Calculated properties

CdBe₃Te₄ in #121; DD-r2SCANH with spin-orbit coupling; excess of the least direct gap over the band gap by DD-r2SCANH 0.03 eV
ilmenite potassium metaantimonate; DD-r2SCANH with spin-orbit coupling; excess of the least direct gap over the band gap by DD-r2SCANH 0.18 eV